Formula & System & Functional & Remark & Result \\
\hline
amorphous InGaZnO$_4$ & O atom (neighbours Ga at 1.86 Å (which has 4 O), Ga at 2.04 Å (5 O), In at 2.15 Å (6 O)), pristine, quenched model 3, 1 eV broadening, energies calibrated against the measured ZnO peak & r²SCAN with half a core hole & such values missed their lab check; a learned potential made the glass & X-ray absorption onset E$_{onset}$ at the O K edge (0.25 Mb criterion) 531.36 eV; intensity-weighted mean energy of the O K-edge absorption (528–548 eV) 538.70 eV; E$_{peak}$ (O K-edge XAS, peak 1 of 4) 534.3 eV; energy position of oxygen K-edge XANES peak 2 of 4 539.2 eV; O K-edge absorption peak energy (3rd of 4 peaks) 541.9 eV; O K-edge XAS peak position (4th of 4 peaks) 547.0 eV \\
low-cristobalite SiO$_2$(101) carrying 4.9 single silanol (≡Si–OH) sites per nm² & etch step (*O)SiF3 + PF3(g) → *OPF2 + SiF4(g) (PF3 breaking the last Si-O back bond; once the site has reacted with 2 HF), cell area 1.63 nm² & r²SCAN+rVV10 & not checked against measurements & ΔE$_{rxn}$ with reactants and products at infinite separation 0.06 eV \\